orthorhombic O$_{8}$Si$_{3}$Sn (space group Immm, no. 71), -3% biaxial strain in the (001) plane, other dimensions held by PBEsol → hole mass (harmonic mean over directions) 1.360 m_e